First-principles data

According to r2SCAN, CeNi2Sn2 (No. 139) has a heat of formation of -0.48 eV/atom.

According to r2SCAN+rVV10, MnS4Ta (No. 10) has a heat of formation of -0.98 eV/atom.

At the r2SCAN level, H8Hg2NaRb3 (No. 164) shows a heat of formation of -0.16 eV/atom.

According to r2SCAN, CaIrSb2 (P4/nmm) has a heat of formation of -0.63 eV/atom.

At the r2SCAN level, BrHg2NaO2 (No. 180) shows a heat of formation of -0.91 eV/atom.

According to r2SCAN+U+rVV10, CsAgVBr6 (C2) has a heat of formation of -0.99 eV/atom.

At the r2SCAN level, Na3Rh2Se6V (No. 12) shows a heat of formation of -0.93 eV/atom.

At the r2SCAN+rVV10 level, MnRb4S4 (No. 137) shows a heat of formation of -1.18 eV/atom.

At the r2SCAN level, AuSc5Zn4 (No. 123) shows a heat of formation of -0.50 eV/atom.

At the r2SCAN level, LaRh3Zn2 (No. 191) shows a heat of formation of -0.59 eV/atom.

At the r2SCAN level, Y2HfRh2 (P4/mbm) shows a heat of formation of -0.69 eV/atom.

At the r2SCAN+rVV10 level, C12H8FeN4S2 (No. 15) shows a heat of formation of 0.03 eV/atom.

At the r2SCAN level, Ti6ON2 (P-31m) shows a heat of formation of -1.62 eV/atom.

According to r2SCAN, CaMg3Ta2N6 (C2/m) has a heat of formation of -1.28 eV/atom.

According to r2SCAN, Au5EuIn (No. 119) has a heat of formation of -0.50 eV/atom.

According to r2SCAN+rVV10, Sn3SrTe4 (No. 123) has a heat of formation of -0.69 eV/atom.

At the r2SCAN+rVV10 level, C24H10Cr2F4O10P2 (No. 2) shows a heat of formation of -0.47 eV/atom.

At the r2SCAN level, As4CuRh3Sr2 (No. 115) shows a heat of formation of -0.76 eV/atom.

According to r2SCAN, CrIr12Rh3 (No. 123) has a heat of formation of -0.07 eV/atom.

At the r2SCAN+rVV10 level, Al2SSe2 (No. 12) shows a heat of formation of -1.03 eV/atom.

At the r2SCAN level, EuGeLi2S3Se (No. 8) shows a heat of formation of -1.38 eV/atom.

At the r2SCAN level, BaLaPd2 (P21/m) shows a heat of formation of -0.72 eV/atom.

At the r2SCAN level, AlTa3V8 (No. 156) shows a heat of formation of -0.07 eV/atom.

At the r2SCAN+rVV10 level, C24H12I4N2 (No. 2) shows a heat of formation of 0.21 eV/atom.